HSE06 run on Y3Ga3In2N8 (P2/m) finished: computed band gap = 2.24 eV
AM05 run on Cd2Zn2SeTe3 (P-4m2) finished: computed band gap = 0.80 eV
PBEsol+DMFT run on MoCu2Se4 (C2, monoclinic) finished: computed band gap = 0.00 eV
HSEsol+SOC run on Ni2Au7 (P-31m, trigonal), uniaxial ε_[1-100] = -1.5%, ε⊥ = 0 finished: computed band gap = 0.00 eV